| Crystal | Symmetry | System | Method | Result |
|---|---|---|---|---|
| monoclinic TiZr2HfO8 | Pm, monoclinic | (001) biaxial strain, ε = +1.5% | GGA-PBEsol | unit-cell edge length a 6.445 Å; b lattice parameter 4.002 Å; cell parameter along the c axis 9.235 Å; ρ 3.742 g/cm^3; average nearest-neighbor distance 1.936 Å; d_min(Ti–first shell) 1.806 Å |
| rhombohedral In3Sc4N7 | R-3m, rhombohedral | ordered R-3m structure with 43% unlike-atom pairs | PET-MAD-S 1.6 (machine-learned potential) | total energy minus that of the R-3m configuration in which 29% of pairs are unlike 0.616 meV/atom |